Computed values

MoPt3 (space group P63/mmc) was studied in DFT-HSE06, where its formation energy equals -0.28 eV/atom.
Within DFT-PBEsol, monoclinic Pd7V3 (space group C2/m) (ferromagnetic order) is found to have a formation energy of -0.23 eV/atom.